Computed values

crystal, system, functional, remark, result
"AlEt3 adsorbed on Si0.5Ge0.5(100)-(2×1), with one H on each dimer atom", "undissociated, 0.82 molecules/nm²", r²SCAN+rVV10, "one random arrangement of the alloy; at best metastable, as a reacted form is lower in r2SCAN+rVV10", shortest bond from adsorbate Al to surface H 1.95 Å; largest change in Al-C bond length on adsorption 0.018 Å
Me2AlCl on Ge(110) whose top Ge atoms each carry one H, "undissociated, 0.74 molecules/nm²", r²SCAN+rVV10, -, shortest bond from adsorbate Al to surface H 2.00 Å; largest change in Al-Cl bond length on adsorption 0.028 Å; largest change in Al-C bond length on adsorption 0.012 Å